Calculated properties

O substituting for C (site 2 of 6) in SiC [Pm] (1 in 12) was studied in GGA-PBEsol, where its DOS near E_F (about ±0.4 eV) equals 0.107 states/eV per atom.

Within TPSS, a tungsten-for-rhenium substitution in RuRe2B2 [#127] (with 25% tungsten) is found to have a DOS near E_F (about ±0.4 eV) of 0.530 states/eV per atom.

Within GGA-PBEsol, Ga2NbScSb2 [#6] is found to have a DOS near E_F (about ±0.4 eV) of 0.429 states/eV per atom.

Al5Co4Nb3 [#6] was studied in r²SCAN, where its DOS near E_F (about ±0.4 eV) equals 0.773 states/eV per atom.

A neutral Zr vacancy in ZrTiSe2Te2 [P2/m] (under -0.8% of biaxial strain in the (001) plane (on the ordered crystal's own axes), 24-atom cell) was studied in PBE+D3(BJ), where its DOS near E_F (about ±0.4 eV) equals 0.374 states/eV per atom.

CdFeO2 [R-3m] was studied in GGA-PBE (remark: doubtful), where its DOS near E_F (about ±0.4 eV) equals 0.612 states/eV per atom.

A neutral O interstitial in NbW2MoS8 [Pmm2] (24-atom cell) was studied in r²SCAN+rVV10 (remark: doubtful), where its DOS near E_F (about ±0.4 eV) equals 0.255 states/eV per atom.

A neutral gallium vacancy defect (site 1 of 2) in ordered In0.5Ga1.5NAs [#38] (cell size N_atoms = 32) was studied in LDA, where its DOS near E_F (about ±0.4 eV) equals 0.155 states/eV per atom.

Within PBE+D3(BJ), an antimony-for-tellurium substitution in Hf3SSe4Te [#156] (site fraction 1/4) is found to have a DOS near E_F (about ±0.4 eV) of 0.199 states/eV per atom.

A silicon-for-phosphorus substitution in Y2PCl3 [#123] (site fraction 1/4) was studied in revPBE (remark: doubtful), where its DOS near E_F (about ±0.4 eV) equals 0.197 states/eV per atom.

Zn13Sr [#226] was studied in PW91, where its DOS near E_F (about ±0.4 eV) equals 0.158 states/eV per atom.

CuCo [#123] was studied in GGA-PBE, where its DOS near E_F (about ±0.4 eV) equals 1.008 states/eV per atom, its DOS spin polarization near E_F equals -67.02 % and its largest atomic spin magnetic moment equals 1.673 μ_B.

Within GGA-PBEsol, NiCo3Si8 [#65] is found to have a DOS near E_F (about ±0.4 eV) of 0.270 states/eV per atom.

A nitrogen-for-carbon substitution (next to 4 Hf and 2 V) in NbHf2VC4 [#47] (with 6.25% nitrogen) was studied in GGA-PBEsol, where its DOS near E_F (about ±0.4 eV) equals 0.342 states/eV per atom.

A neutral aluminum vacancy defect (next to 8 Al, 2 Nb and 2 Ti) in Al6NbTi [#12] (cell size N_atoms = 24) was studied in GGA-PBE, where its DOS near E_F (about ±0.4 eV) equals 0.497 states/eV per atom.

Within GGA-PBE, a neutral Na vacancy (next to 1 As, 4 Na, 4 P and 4 Re) in Na2Re2AsP [P4mm] (under +3% of biaxial strain in the (001) plane, 24-atom cell) is found to have a DOS near E_F (about ±0.4 eV) of 0.638 states/eV per atom.

Within LDA, a boron-for-carbon substitution (next to 1 Nb, 3 Ta and 2 Ti) in NbTa2TiC4 [#10] (with 25% boron) is found to have a DOS near E_F (about ±0.4 eV) of 0.314 states/eV per atom.

Within GGA-PBE, MoTaN2 [#156] is found to have a DOS near E_F (about ±0.4 eV) of 0.313 states/eV per atom.

ordered Hf0.25Zr0.25Ti0.5Ge0.5Si1.5 [#5] was studied in GGA-PBEsol, where its DOS near E_F (about ±0.4 eV) equals 0.342 states/eV per atom and its energy relative to the composition-weighted average of HfTiGeSi3 and ZrTiGeSi3 in their C2 forms equals 0.003 meV/atom.

LiB4Ge [#47] was studied in AM05, where its DOS near E_F (about ±0.4 eV) equals 0.264 states/eV per atom.

Within LAK, P substituting for C in PbGeCSi [R3m] (25% P) is found to have a DOS near E_F (about ±0.4 eV) of 0.162 states/eV per atom.

Within GGA-PBE, tau-boride Co20Ti3B6 is found to have a DOS near E_F (about ±0.4 eV) of 1.063 states/eV per atom, a DOS spin polarization near E_F of -47.14 % and a largest atomic spin magnetic moment of 1.177 μ_B.

A neutral silver vacancy defect in alpha′-InAg3 [#221] (cell size N_atoms = 32) was studied in GGA-PBE (remark: doubtful), where its DOS near E_F (about ±0.4 eV) equals 0.353 states/eV per atom.

Within GGA-PBE, an arsenic-for-selenium substitution (next to 2 Nb and 1 W) in a sheet of WNbS2Se2 (with 25% arsenic and +1.6% equibiaxial strain in the sheet plane) is found to have a DOS near E_F (about ±0.4 eV) of 0.535 states/eV per atom.